{"compound": "Ru2ThLaAs2O2 (102)", "space_group": "P4mm", "method": "r2SCAN", "surface energy per unit area [J/m2]": 1.29}
{"compound": "SiSeS", "space_group": "Pna2_1", "method": "r2SCAN", "K0 [GPa]": 26}